Simulation summary

PET-OMAD-S (machine-learned potential) predicts that hexagonal AuCaAs (P6_3mc, No. 186) has a formation energy of -0.88 eV/atom.